LAK ΔSCF on r2SCAN geometries gives an O atom (neighbours Ga at 1.82 Å (which has 4 O), Zn at 2.04 Å (5 O), In at 2.10 Å (5 O)) in InGaZnO4 with an amorphous structure (quenched structure 5, no defects) (remark: not checked against measurements; a learned potential made the glass) a ΔEB(O 1s) with respect to the pristine-film O average of -0.17 eV.